Formula  Space group  Method  Result
CaCuF5  C2/c  DFT (r2SCAN)  bulk modulus 74 GPa
AgBiMg3  P21/m  DFT (r2SCAN)  elastic constant (C44) 21.1 GPa; elastic constant (C55) 11.9 GPa; elastic constant (C66) 13.8 GPa; elastic constant (C15) -0.2 GPa; elastic constant (C25) -1.1 GPa; elastic constant (C35) 5.5 GPa
Br5CoK2  I4mm  r2SCAN+U+rVV10  quadrupole coupling size (Co) 68.2 MHz; highest NQR line (Co) 13.1 MHz
BrCsGeI2  Cm  r2SCAN+rVV10  quadrupole coupling size (Ge) 10.2 MHz; highest NQR line (Ge) 1.70 MHz; field gradient Vzz (I) 44.3 ×10²¹ V/m²; field gradient's asymmetry (I) 0.03; quadrupole coupling size (I) 737 MHz; highest NQR line (I) 221 MHz